Computed values

Crystal; Symmetry; Case; Method; Result
Si; Fd-3m; interstitial Ge at the perfect 60° dislocation, Burgers vector 1/2⟨110⟩, line along ⟨110⟩, glide plane (111), core structure: glide set, with a 5/7 ring and its core atoms paired along the line, one defect per 15.4 Å of line; r²SCAN; "nearest-neighbor distance of Ge in bulk, q = +2 2.49 Å; q_Löwdin(Ge), bulk, defect charge +2 0.24 e"
AlN; P6₃mc; substitutional Ge on the Al site at a mixed-type threading dislocation with b = a + c, Burgers vector 1/3⟨11-23⟩, line along [0001], glide plane (1-100), lowest core structure found, one defect per 10.0 Å of line; r²SCAN; "nearest-neighbor distance of Ge in bulk, q = +1 1.87 Å; q_Löwdin(Ge), bulk, defect charge +1 1.27 e"
InP; F-43m; Ge substituting for In at the P core of a 90° Shockley partial, Burgers vector 1/6⟨112⟩, line along ⟨110⟩, glide plane (111), core structure: glide set, with the double-period reconstruction, one defect per 16.7 Å of line; r²SCAN; "nearest-neighbor distance of Ge in bulk, q = +1 2.38 Å; q_Löwdin(Ge), bulk, defect charge +1 0.35 e"